First-principles data

[r2SCAN with HSE06 band edges] orthorhombic MgSiN2 (Pna21), Li incorporated on the Mg sublattice, in the growth that favours it most (remark: further charges may be stable): formation energy ΔEf with the Fermi level at the center of the bandgap = 0.25 eV